Computed values

NbCrB4 [Immm, No. 71]
functional: r2SCAN
magnitude of the Cr quadrupole coupling constant: 8.71 MHz
highest pure quadrupole resonance frequency of chromium: 4.47 MHz
electric field gradient Vzz at B: 0.59 ×10²¹ V/m²
B-site field-gradient asymmetry parameter: 0.02
magnitude of the B quadrupole coupling constant: 0.578 MHz
highest pure quadrupole resonance frequency of boron: 0.289 MHz

Ca2Ni15Cu2 [R-3m]
functional: r2SCAN
magnitude of the Cu quadrupole coupling constant: 11.6 MHz
highest pure quadrupole resonance frequency of copper: 5.78 MHz

GdSbAt6 [C2]
functional: r2SCAN+rVV10
magnitude of the Sb quadrupole coupling constant: 20.3 MHz
highest pure quadrupole resonance frequency of antimony: 5.93 MHz

Na2CaI2Br2 [C2/m]
functional: r2SCAN+rVV10
magnitude of the Ca quadrupole coupling constant: 1.62 MHz
highest pure quadrupole resonance frequency of calcium: 0.345 MHz
electric field gradient Vzz at I: 15.2 ×10²¹ V/m²
I-site field-gradient asymmetry parameter: 0.23
magnitude of the I quadrupole coupling constant: 253 MHz
highest pure quadrupole resonance frequency of iodine: 75.2 MHz

BaIn(BF4)F2 [P1, No. 1]
functional: r2SCAN
magnitude of the In quadrupole coupling constant: 270 MHz
highest pure quadrupole resonance frequency of indium: 42.7 MHz
electric field gradient Vzz at B: -0.23 ×10²¹ V/m²
B-site field-gradient asymmetry parameter: 0.46
magnitude of the B quadrupole coupling constant: 0.223 MHz
highest pure quadrupole resonance frequency of boron: 0.116 MHz

RbKHfO3 [C2/c, No. 15]
functional: r2SCAN
magnitude of the K quadrupole coupling constant: 3.59 MHz
highest pure quadrupole resonance frequency of potassium: 1.84 MHz
electric field gradient Vzz at Hf: -11.2 ×10²¹ V/m²
Hf-site field-gradient asymmetry parameter: 0.76
magnitude of the Hf quadrupole coupling constant: 910 MHz
highest pure quadrupole resonance frequency of hafnium: 183 MHz

CsLaMgSe3 [Cmcm, No. 63]
functional: r2SCAN+rVV10
magnitude of the La quadrupole coupling constant: 37.4 MHz
highest pure quadrupole resonance frequency of lanthanum: 7.87 MHz
electric field gradient Vzz at Mg: -1.41 ×10²¹ V/m²
Mg-site field-gradient asymmetry parameter: 0.24
magnitude of the Mg quadrupole coupling constant: 6.79 MHz
highest pure quadrupole resonance frequency of magnesium: 2.01 MHz

TiPd2Au6 [C2/m, No. 12]
functional: r2SCAN
magnitude of the Pd quadrupole coupling constant: 71.9 MHz
highest pure quadrupole resonance frequency of palladium: 21.6 MHz

Rb2TiBr2Cl4 [I4/mmm, No. 139]
functional: r2SCAN+rVV10
magnitude of the Ti quadrupole coupling constant: 12.2 MHz
highest pure quadrupole resonance frequency of titanium: 2.61 MHz
electric field gradient Vzz at Br: 18.1 ×10²¹ V/m²
Br-site field-gradient asymmetry parameter: 0.00
magnitude of the Br quadrupole coupling constant: 135 MHz
highest pure quadrupole resonance frequency of bromine: 67.5 MHz

Sr2Ni2As2N [C2/m, No. 12]
functional: r2SCAN
magnitude of the Ni quadrupole coupling constant: 8.39 MHz
highest pure quadrupole resonance frequency of nickel: 4.54 MHz
electric field gradient Vzz at As: 4.53 ×10²¹ V/m²
As-site field-gradient asymmetry parameter: 0.55
magnitude of the As quadrupole coupling constant: 34.0 MHz
highest pure quadrupole resonance frequency of arsenic: 17.9 MHz

Mg2Cu2Al3 [C2/m, No. 12]
functional: r2SCAN
magnitude of the Cu quadrupole coupling constant: 5.99 MHz
highest pure quadrupole resonance frequency of copper: 3.01 MHz

RuPd2Pt2 [R-3m]
functional: r2SCAN
magnitude of the Pd quadrupole coupling constant: 11.2 MHz
highest pure quadrupole resonance frequency of palladium: 3.35 MHz

BaHfH6 [P2/c, No. 13]
functional: r2SCAN
magnitude of the Hf quadrupole coupling constant: 2205 MHz
highest pure quadrupole resonance frequency of hafnium: 462 MHz

NbPd2Cu [I4/mmm, No. 139]
functional: r2SCAN
magnitude of the Pd quadrupole coupling constant: 18.5 MHz
highest pure quadrupole resonance frequency of palladium: 5.54 MHz
electric field gradient Vzz at Cu: -1.11 ×10²¹ V/m²
Cu-site field-gradient asymmetry parameter: 0.00
magnitude of the Cu quadrupole coupling constant: 5.93 MHz
highest pure quadrupole resonance frequency of copper: 2.96 MHz

SrMnF6 [P-31c]
functional: r2SCAN+U
magnitude of the Mn quadrupole coupling constant: 1.98 MHz
highest pure quadrupole resonance frequency of manganese: 0.595 MHz
electric field gradient Vzz at F: 13.6 ×10²¹ V/m²
F-site field-gradient asymmetry parameter: 0.10

CuMgInTe3 [Cm, No. 8]
functional: r2SCAN+rVV10
magnitude of the Mg quadrupole coupling constant: 1.86 MHz
highest pure quadrupole resonance frequency of magnesium: 0.513 MHz
electric field gradient Vzz at In: -4.95 ×10²¹ V/m²
In-site field-gradient asymmetry parameter: 0.71
magnitude of the In quadrupole coupling constant: 92.4 MHz
highest pure quadrupole resonance frequency of indium: 14.7 MHz

LiCaOCl [P63mc, No. 186]
functional: r2SCAN
magnitude of the Ca quadrupole coupling constant: 6.07 MHz
highest pure quadrupole resonance frequency of calcium: 1.30 MHz
electric field gradient Vzz at O: -0.016 ×10²¹ V/m²
O-site field-gradient asymmetry parameter: 0.00
magnitude of the O quadrupole coupling constant: 0.0098 MHz
highest pure quadrupole resonance frequency of oxygen: 0.0029 MHz

LiMg2OsH7 [P63/mmc, No. 194]
functional: r2SCAN
magnitude of the Mg quadrupole coupling constant: 1.87 MHz
highest pure quadrupole resonance frequency of magnesium: 0.561 MHz

V4CuGaC2 [P-6m2, No. 187]
functional: r2SCAN
magnitude of the Ga quadrupole coupling constant: 53.8 MHz
highest pure quadrupole resonance frequency of gallium: 26.9 MHz
electric field gradient Vzz at C: 0.09 ×10²¹ V/m²
C-site field-gradient asymmetry parameter: 0.00

Hf3NbPd2 [P4/mmm]
functional: r2SCAN
magnitude of the Pd quadrupole coupling constant: 101 MHz
highest pure quadrupole resonance frequency of palladium: 30.3 MHz

La2MnIr4Ga3 [P-4m2]
functional: r2SCAN
magnitude of the Mn quadrupole coupling constant: 9.12 MHz
highest pure quadrupole resonance frequency of manganese: 2.74 MHz

Sr3NiScO6 [C2/c, No. 15]
functional: r2SCAN+U
magnitude of the Sc quadrupole coupling constant: 33.3 MHz
highest pure quadrupole resonance frequency of scandium: 7.09 MHz

LaY9In2 [P4/mmm, No. 123]
functional: r2SCAN
magnitude of the In quadrupole coupling constant: 28.6 MHz
highest pure quadrupole resonance frequency of indium: 4.77 MHz

ScMnPt2 [I4/mmm, No. 139]
functional: r2SCAN
magnitude of the Mn quadrupole coupling constant: 16.1 MHz
highest pure quadrupole resonance frequency of manganese: 4.84 MHz